DFT results

Task: estimate the HSE06-D3(BJ)//r2SCAN+rVV10 with a ωB97M-V cluster correction result for the reaction O-H* + MgCp2 → O-Mg(C5H5)* + CpH (first ligand exchange) on amorphous SiO2 with 4.1 OH per nm² (1.45 nm² cell) (remark: r2SCAN+rVV10 missed its lab check on barriers; a higher saddle may lie on the way; one patch of a glass that a learned potential made; the reference surface relaxed to a lower form).
Answer: E_a (from the adsorbed state) 0.26 eV, energy of the activated complex with the isolated reactants taken as zero -0.85 eV, backward activation energy from the adsorbed product complex 0.81 eV and effective barrier with desorption included (largest climb from any state to a later one along the reaction path) 0.70 eV

Q: What does HSE06-D3(BJ)//r2SCAN+rVV10 give for the etch step (*Ge)GeBr3 → *GeBr + GeBr2(g) (GeBr2 leaving; once the site has reacted with 2 Br2) on Ge(100)-(2×1):Br with one Br per dimer atom (1.28 nm² cell) (remark: r2SCAN+rVV10 missed its lab check on barriers; a state is metallic, and so sensitive to the k-mesh; includes the strain of a crowded layer; other bonds change too; the group first parts from its back bond; the path was followed in a higher electronic state)?
A: The activation energy, E_a, relative to an intermediate is 0.81 eV.